one Rh adatom on Rh(111) with substitutional Au at x = 0.25 in the first atomic layer was studied in PBEsol (remark: functionals disagree on its spin; the added element's arrangement is assumed), where its d$_{min}$(adatom–Rh) at the lowest-energy adsorption site equals 2.46 Å, its elevation above the unadsorbed surface's outermost atom at the energetically lowest site equals 1.68 Å, its Bader charge at the most stable site equals 0.05 e and its abs(m$_{s}$) of the adatom from Hirshfeld partitioning, lowest-energy adsorption site equals 0.00 μ_B.